Calculated properties

A neutral P atom on N's site in H-terminated GaN(0001) (0.75 ML H coverage, 1.05 nm² surface cell) was studied in r²SCAN+rVV10 (remark: includes a rearrangement of the surface), where its average P bond length to host neighbours, 4th atomic layer equals 2.33 Å.